Simulation summary

Compound & Symmetry & Case & Method & Remark & Result \\
\hline
Ag3InCu2Sn2 & Amm2 & on the lattice of Ag3AuCu2Sn2 & PBEsol & - & calculated energy gap 0.00 eV \\
Na₂CdCl₄ & Cmmm, No. 65 & - & r²SCAN & - & cell volume per atom 25.0 Å3/atom \\
MnRh2Al & Fm-3m & - & LDA & without LO-TO splitting & highest phonon wavenumber at q = 0 (without LO–TO splitting) 313 cm⁻¹ \\
Ir₂AlSi & Fm3̄m, No. 225 & - & PBEsol & - & density of states N(E) averaged over approximately E_F ± 0.2 eV 1.046 states/eV per atom; average electron speed at the Fermi level 2.710 10⁵ m/s \\